Simulation summary

We ran r2SCAN+rVV10 on LiZnIn2Br5 (space group Cmc21) and found that its dNN(Zn–Br) is 2.37 angstrom, its dNN(Li–Br) is 2.59 angstrom and its dNN(In–Br) is 3.06 angstrom.

We ran r²SCAN on orthorhombic Mn5CuAl6 (space group Cmmm, no. 65) and found that its worst-axis ρ0λ is 27.2 ×10⁻¹⁶ Ω m² and its spin polarization of the current is -44 %.

We ran r²SCAN on orthorhombic SrNiSn4 (space group Cmcm, no. 63) and found that its interband part of Im ε(ω) at a photon energy of 0.5 eV is 112, its interband part of Im ε(ω) at a photon energy of 0.75 eV is 68, its interband part of Im ε(ω) at a photon energy of 1 eV is 46, its interband part of Im ε(ω) at a photon energy of 1.25 eV is 37, its interband part of Im ε(ω) at a photon energy of 1.5 eV is 32 and its interband part of Im ε(ω) at a photon energy of 2 eV is 20.

We ran r²SCAN on monoclinic Ba3Pd4As4 (space group C2/m, no. 12) and found that its average Bader volume of Ba is 25.6 Å^3, its average Bader volume of Pd is 21.9 Å^3 and its average Bader volume of As is 23.9 Å^3.

We ran r²SCAN on YAg2SbSe4 (space group P2/m) and found that its valence-band separation Ev1 − Ev2 is 0.92 eV.

We ran r²SCAN on tetragonal KCo2S2 (space group I4/mmm, no. 139) and found that its volume dependence of the magnetic moment, ∂ln m/∂ln V is 0.02 and its inverse volume compressibility is 50.9 GPa.

We ran r²SCAN on monoclinic KThReN4 (space group P21/m, no. 11) and found that its valence-band separation Ev1 − Ev2 is 0.02 eV.

We ran r²SCAN on tetragonal ordered Sr0.5Ca0.5Ag (space group P4/mmm, no. 123) and found that its real permittivity ε′ at 633 nm is -1.6 and its imaginary part of the dielectric constant at a wavelength of 633 nm is 8.8.